First-principles data

cadmium iodide in P3m1, No. 156; r2SCAN+rVV10; exfoliation energy: 12.6 meV/Å²; exfoliation energy: 66 meV/atom; layer ionisation energy: 6.64 eV
BaSrNiGa in R3m; r2SCAN+rVV10; exfoliation energy: 37.4 meV/Å²; exfoliation energy: 148 meV/atom; exfoliation energy from a better stacking: 37.7 meV/Å²; layer states at Fermi level: 1.01 per eV per atom; layer step in vacuum level: 0.05 eV
Au2GeS3 in Cmc21, No. 36; r2SCAN+rVV10; exfoliation energy: 20.2 meV/Å²; exfoliation energy: 81 meV/atom; layer ionisation energy: 5.67 eV
YSeI in Pmmn, No. 59; r2SCAN+rVV10; exfoliation energy: 12.2 meV/Å²; exfoliation energy: 48 meV/atom; layer ionisation energy: 6.64 eV; layer electron affinity: 3.86 eV
La2C in R-3m, No. 166; r2SCAN+rVV10; exfoliation energy: 71.4 meV/Å²; exfoliation energy: 286 meV/atom; exfoliation energy from a better stacking: 72.1 meV/Å²; layer states at Fermi level: 0.92 per eV per atom; layer work function: 3.53 eV
Er(NO3)3 in P21/c, No. 14; r2SCAN+rVV10 (remark: 4f levels left out); exfoliation energy: 15.7 meV/Å²; exfoliation energy: 17 meV/atom; layer ionisation energy: 8.62 eV; layer electron affinity: 4.71 eV; layer thickness between outermost nuclei: 9.56 Å
TiNbSe in P4/nmm, No. 129; r2SCAN+rVV10; exfoliation energy: 30.2 meV/Å²; exfoliation energy: 57 meV/atom; layer states at Fermi level: 0.49 per eV per atom; layer work function: 4.42 eV; layer thickness between outermost nuclei: 7.05 Å
PaHSeCl in R3m, No. 160; r2SCAN+rVV10; exfoliation energy: 17.7 meV/Å²; exfoliation energy: 58 meV/atom; layer states at Fermi level: 0.44 per eV per atom; layer step in vacuum level: 1.07 eV
GeAt2 in P-3m1, No. 164; r2SCAN+rVV10; exfoliation energy: 15.5 meV/Å²; exfoliation energy: 84 meV/atom; layer ionisation energy: 5.57 eV
SiAsSe3 in R-3; r2SCAN+rVV10; exfoliation energy: 14.0 meV/Å²; exfoliation energy: 50 meV/atom; exfoliation energy from a better stacking: 15.2 meV/Å²; layer ionisation energy: 5.99 eV
GeAtBr in P3m1, No. 156; r2SCAN+rVV10; exfoliation energy: 15.3 meV/Å²; exfoliation energy: 77 meV/atom; layer step in vacuum level: 0.80 eV; layer thickness between outermost nuclei: 3.39 Å
CaCoB in P4/nmm, No. 129; r2SCAN+rVV10; exfoliation energy: 79.4 meV/Å²; exfoliation energy: 167 meV/atom; layer states at Fermi level: 0.59 per eV per atom; layer work function: 3.46 eV; layer thickness between outermost nuclei: 4.59 Å
Na2TeI6 in R-3; r2SCAN+rVV10; exfoliation energy: 11.7 meV/Å²; exfoliation energy: 66 meV/atom; layer ionisation energy: 6.87 eV
AlSiS3 in P-31m, No. 162; r2SCAN+rVV10; exfoliation energy: 15.6 meV/Å²; exfoliation energy: 48 meV/atom; exfoliation energy from a better stacking: 18.1 meV/Å²; layer ionisation energy: 6.38 eV
arsenic dioxide in Pnma, No. 62; r2SCAN+rVV10; exfoliation energy: 58.4 meV/Å²; exfoliation energy: 185 meV/atom; layer ionisation energy: 9.01 eV; layer electron affinity: 4.55 eV; layer thickness between outermost nuclei: 5.49 Å
Rb(H2)(SeH) in Pmc21, No. 26; r2SCAN+rVV10 (remark: The exfoliation energy lies outside the usual range, so it may be wrong); exfoliation energy: 3.9 meV/Å²; exfoliation energy: 10 meV/atom; exfoliation energy without relaxing the layer: 4.8 meV/Å²; exfoliation energy from a better stacking: 8.5 meV/Å²; layer ionisation energy: 4.45 eV
PtAsTe4 in C2/m, No. 12; r2SCAN+rVV10; exfoliation energy: 26.2 meV/Å²; exfoliation energy: 124 meV/atom; exfoliation energy without relaxing the layer: 34.3 meV/Å²; exfoliation energy from a better stacking: 27.1 meV/Å²; layer states at Fermi level: 0.52 per eV per atom
C9H4FeN2O4 in P21/c, No. 14; r2SCAN+rVV10; exfoliation energy: 28.0 meV/Å²; exfoliation energy: 37 meV/atom; layer ionisation energy: 3.96 eV; layer electron affinity: 2.87 eV
Fe(OH)Br in C2/m, No. 12; r2SCAN+U+rVV10; exfoliation energy: 26.3 meV/Å²; exfoliation energy: 70 meV/atom; layer ionisation energy: 5.62 eV; layer electron affinity: 2.33 eV
TbHoO2Br2 in P4mm; r2SCAN+rVV10 (remark: 4f levels left out); exfoliation energy: 18.4 meV/Å²; exfoliation energy: 45 meV/atom; layer step in vacuum level: 0.16 eV; layer thickness between outermost nuclei: 5.56 Å; layer strain when freed: -0.4 %
PuH2Br in R-3m, No. 166; r2SCAN+rVV10; exfoliation energy: 15.6 meV/Å²; exfoliation energy: 25 meV/atom; layer ionisation energy: 5.59 eV
Eu(NO3)(OH)2 in P21, No. 4; r2SCAN+rVV10; exfoliation energy: 54.7 meV/Å²; exfoliation energy: 71 meV/atom; exfoliation energy without relaxing the layer: 67.8 meV/Å²; layer ionisation energy: 8.18 eV
C7H7LiO4 in P21/c, No. 14; r2SCAN+rVV10; exfoliation energy: 8.7 meV/Å²; exfoliation energy: 7 meV/atom; exfoliation energy without relaxing the layer: 11.7 meV/Å²; layer ionisation energy: 5.57 eV
Bi2TeS5 in Cmcm, No. 63; r2SCAN+rVV10; exfoliation energy: 23.5 meV/Å²; exfoliation energy: 102 meV/atom; exfoliation energy from a better stacking: 25.0 meV/Å²